## ordered ZnTe$_{0.25}$Se$_{0.75}$ (P-43m)
an optimally tuned hybrid with spin-orbit coupling results
calculated band-gap energy: 2.40 eV